First-principles data

Task: estimate the transition-state theory on CCSD(T)//PBE0-D3(BJ) result for the gas-phase reaction SiH2(NEt2)2 → Si(NEt2)2 + H2 (remark: not checked against measurements).
Answer: log10 k∞ (s⁻¹) at 200 °C -19.9, log10 k∞ (s⁻¹) at 300 °C -14.1 and log10 k∞ (s⁻¹) at 400 °C -10.0